scandium rhodium iridium silicide ScRhIrSi2 (No. 119)
functional: r2SCAN
rhodium electric field gradient (V<sub>zz</sub>): 0.24 ×10²¹ V/m²